Formula  Space group  Functional  Remark  net magnetization [Bohr magnetons per atom]
BeThSi  P6_3/mmc, #194  r²SCAN  -  0.00
SnYbAs  P4/nmm, #129  r²SCAN  the magnetic order is undecided  0.00
Ag3CsS2  P-3m1, #164  r²SCAN+rVV10  -  0.00
Tc2B2C  P63/mmc  r²SCAN  -  0.00
In7Pt3  Im-3m, #229  r²SCAN  -  0.00
GaF  P4/nmm, #129  r²SCAN+D4  -  0.00
TlMo2TcTe3  P21/m  r²SCAN+rVV10  -  0.00
Yb2Tl  P63/mmc  r²SCAN  the magnetic order is undecided  0.09
SnNi2Dy2  Immm, #71  r²SCAN  4f moments left out  0.00
AlGaAu  P4/nmm, #129  r²SCAN  -  0.00
CuY3O6  P-1, #2  r²SCAN+rVV10  -  0.00
BeO  I4/m, #87  r²SCAN  -  0.00
Ra3Al2Sn2  Immm  r²SCAN  -  0.00
Au2YBaSi2  P-3m1, #164  r²SCAN  -  0.00
Sn3KSbTe5  R3m, #160  r²SCAN+rVV10  -  0.00
PbLi8O6  R-3, #148  r²SCAN  -  0.00